First-principles data

| Formula | Symmetry | Theory | Static powder d_eff [pm/V] | Maximum co-polarised NLO coefficient d in the static limit [pm/V] |
|---|---|---|---|---|
| trigonal PON | P32 | r2SCAN, static, by perturbation theory | 1.57 | 2.09 |
| chalcopyrite MgSiP2 | I-42d | r2SCAN, static, by perturbation theory | 32.62 | 44.57 |
| tetragonal K2LiVO4 | I-4 | r2SCAN, static, by perturbation theory | 2.58 | 3.52 |
| tetragonal KBeVO4 | I-4 | r2SCAN, static, by perturbation theory | 3.70 | 5.06 |
| monoclinic WSb2O6 | Pc | r2SCAN, static, by perturbation theory | 8.58 | 12.59 |
| TiP2Se2S4 | Fdd2 | r2SCAN, static, by perturbation theory | 33.22 | 54.06 |
| cubic CsBH4 | F-43m | r2SCAN, static, by perturbation theory | 0.13 | 0.18 |
| tetragonal K3VO4 | I-42m | r2SCAN, static, by perturbation theory | 1.54 | 2.10 |
| rhombohedral KSb(BF4)F3 | R3m | r2SCAN, static, by perturbation theory | 0.60 | 1.23 |
| CaCN3H3 | P-6 | r2SCAN, static, by perturbation theory | 2.93 | 4.25 |
| trigonal BaBeSiO4 | P31c | r2SCAN, static, by perturbation theory | 0.87 | 1.23 |
| Ca4I3Cl5 | R3 | r2SCAN, static, by perturbation theory | 1.88 | 2.49 |